{"formula": "BaSnF4", "sg": "#166", "xc": "r²SCAN with spin–orbit coupling", "r2SCAN+SOC band gap [eV]": 4.00}
{"formula": "NbVCTe2", "sg": "#156", "xc": "r²SCAN+rVV10", "reflectivity (450 nm) [%]": 50, "reflectivity (550 nm) [%]": 45, "reflectivity (633 nm) [%]": 45, "reflectivity (650 nm) [%]": 45}
{"formula": "TaW5Mo6", "sg": "#71", "xc": "r²SCAN", "W–Mo nearest-neighbor distance [angstrom]": 2.72, "Ta–Mo nearest-neighbor distance [angstrom]": 2.75}
{"formula": "NbVGeC", "sg": "P-3m1", "xc": "r²SCAN", "V–C nearest-neighbor distance [angstrom]": 2.07, "Nb–C nearest-neighbor distance [angstrom]": 2.18, "V–Ge nearest-neighbor distance [angstrom]": 2.60}